Computed values

Formula & Case & Method & Remark & Result \\
\hline
Ru(10$\bar{1}$1) with adsorbed SiHSiH & - & r2SCAN+rVV10//rev-vdW-DF2 & the same calculation in rev-vdW-DF2 missed its lab check; an adsorbate has partly split & formation energy referenced to gas-phase SiH$_4$ and H$_2$ -5.16 eV \\
(2×1) phase of H-capped Si(001) & reaction SiH3CH3(g) + H* → SiH2CH3* + H2(g) (exchange with a surface group; the two bonds swap partners) at a surface Ge atom next to Si, 2.36 nm² supercell & r2SCAN+rVV10 & its k-points omit Γ, so the gap may be too wide & E$_{HOMO}$ − E$_{vac}$ of the slab before the reaction step -5.38 eV; pre-reaction slab LUMO (vs. vacuum) -3.40 eV; E$_{HOMO}$ − E$_{vac}$ of the slab after the reaction step with any gaseous product removed -5.27 eV \\
carbon atom adsorbed on the (110) surface of tungsten & most favorable site, 1.8 C atoms nm⁻² & rev-vdW-DF2 & this method missed its lab check on pure metals & ΔE$_{ads}$(C) vs. CH$_4$(g) − 2 H$_2$(g) (< 0 exothermic) 0.85 eV \\
reaction Sc(acac)* + H* → Sc* + Hacac* on Sc/Si-terminated ScSi(010) (axes c < a < b) & Hacac: acetylacetone (enol), acac: acetylacetonate & optB88-vdW//rev-vdW-DF2 & the same calculation in rev-vdW-DF2 missed its lab check; the program warned about an electronic state; the saddle is only one stage's, and another may be higher; DFT didn't follow the whole path & energy barrier measured from the isolated adsorbed reactants 3.34 eV \\
Al_In near the a-Al$_2$O$_3$/a-In$_3$GaZn$_2$O$_8$ interface & 0.1 Å from interface 1 on the amorphous Al$_2$O$_3$ side & hybrid DFT (HSE06) & one site in one model; shallow levels aren't counted & stable charge state at the a-In$_3$GaZn$_2$O$_8$ VBM 2 e; stable charge state at the CBM of amorphous In$_3$GaZn$_2$O$_8$ 0.00 e \\
O-terminated TiN(111) (1 ML of O on the sites of the next N layer, with H on one third of the O atoms) & intact adsorbed HfBr4, adsorption density 1.08 nm⁻² & r2SCAN on r2SCAN+rVV10 geometries & an idealized termination & Φ_(surface+adsorbate) 5.55 eV \\
amorphous InGaZnO$_4$ with a low mass density of 5.53 g cm⁻³ & Ga atom (neighbours O at 1.83, 1.83, 1.85 and 1.88 Å; nearest metal Zn at 3.06 Å; 3.59 Å from the defect) at interstitial H (charge 0; as H on metal; nearest metals Zn at 1.7 Å, Zn at 1.8 Å, Ga at 3.1 Å, Zn at 3.4 Å and Ga at 3.6 Å) & DFT (r2SCAN) & a learned potential made the glass; the structure isn't a minimum in HSE06; this method's Ga and In couplings were 30 to 70% too small in two measured radicals; the isotropic part lacks core polarization; this form is never the stable one in HSE06 & isotropic hyperfine parameter for ⁶⁹Ga -49.4 MHz; ⁶⁹Ga principal hyperfine coupling (smallest in magnitude) -48.6 MHz; ⁶⁹Ga hyperfine coupling A$_{yy}$ (intermediate-magnitude principal value) -49.1 MHz; principal ⁶⁹Ga HFCC (largest in magnitude) -50.4 MHz \\
SiH$_4$/Si(100)-(2×1)-F (one F bonded to each dimer atom) & undissociated, 0.85 molecules/nm² & RPBE-D3//r2SCAN+rVV10 & not checked against measurements & adsorption energy E$_{ads}$ (negative = exothermic) -0.16 eV \\
the aqueous equilibrium [MnF(H2O)5]⁺ + F⁻ ⇌ [MnF2(H2O)4] + H2O & - & ωB97M-V/SMD//B3LYP-D4 with 12 explicit outer waters & this method missed its lab check; the method's mean absolute error on like measurements is 1.8 log units & log K for binding at 25 °C 0.6; ΔG° of reaction at 25 °C -3.6 kJ mol⁻¹ \\
H-saturated 4H-SiC(0001) with single-bilayer steps & reaction SiH2(g) + H* → SiH3* (insertion in a surface bond) at a surface C atom at a step's edge, 2.62 nm² surface cell & r2SCAN+rVV10 & - & difference in zero-point energy between the transition state and the adsorbed state -0.03 eV \\
CHCHC adspecies on the Al termination of CuAl$_2$(001) (theta phase) & - & rev-vdW-DF2 & - & net charge of the adsorbed species by Bader analysis -2.75 e; ΔΦ$_{ads}$ at an area of 1.46 nm² per adsorbate 0.10 eV; highest harmonic wavenumber of the adsorbate 3002 cm^-1 \\
Al at the Σ13 (320)[001] symmetric tilt grain boundary in fcc Cu & substituting on the most open Cu site, one solute atom per 0.69 nm² & DFT (r2SCAN) & this method missed its lab check & segregation energy relative to a substitutional site in bulk Cu (negative = favorable segregation) -0.21 eV \\